DFT results

melt-quenched amorphous InGaZnO$_4$ (quench rate 3 K/ps), O atom (bonded to 2 In, 1 Ga and 1 Zn; 3.05 Å from the defect) at an O vacancy holding two H (charge +2; as one H on metal and a hydroxyl; the missing O was bonded to 3 In and 1 Zn; nearest metals In at 2.1 Å, In at 2.1 Å, In at 2.6 Å, Zn at 2.7 Å and Ga at 3.2 Å) by LAK on r²SCAN geometries (remark: such values missed their lab check; a learned potential made the glass; the sign means little, as η is near 1) -> C_Q (e²qQ/h) of ¹⁷O 1.79 MHz